Task: estimate the HSE06+D3(BJ) result for ZrSnS2Te2 in P3m1 (+1.5% uniaxial strain along [11-20]).
Answer: calculated band gap 0.0 eV

Q: What does SevenNet-l3i5+D3(BJ) (machine-learned potential) give for Te₄SbAs₃I₄ in Cm?
A: The shear modulus (Hill average) is 8.81 GPa, the Young's modulus (Hill average) is 22.98 GPa, the highest zone-centre vibration of the computed cell is 193.6 cm⁻¹, the energy of mixing from TeAsI and TeSbI in the P21/m structure is 5.906 meV/atom and the Poisson's ratio (Hill average) is 0.304.

Q: What does HSE06+D3(BJ) give for 3R-NbSe₂ (remark: without LO-TO splitting)?
A: The highest zone-center phonon is 305 cm⁻¹.

Task: estimate the DFT (LDA) result for BaBe₂As₂ in I4/mmm (remark: doubtful: the gap is so narrow that the bands may be crossed or inverted).
Answer: calculated band gap 0.0 eV

Task: estimate the HSE03 result for Sn4ZrS9Te in P3m1.
Answer: calculated band gap 0.0 eV

Q: What does DFT (r2SCAN) give for InAl₂P₂As in P3m1 (ε_biax = +4.5% in the (101̄0) plane)?
A: The lattice constant c is 10.33 Å, the density is 3.476 g/cm³, the mean distance to the nearest neighbour is 2.468 Å, the shortest distance from As to its first shell of neighbours is 2.521 Å, the longest distance from As to its first shell of neighbours is 2.602 Å and the strain normal to the (10-10) plane is -2.742 %.

Q: What does r2SCAN+rVV10 give for Cd₂MgSe₂Te in Immm?
A: The volume is 24 Å³ per atom.

Q: What does DFT (r2SCAN) give for La₃In₂Ga in P3̄m1?
A: The volume is 30 Å³ per atom.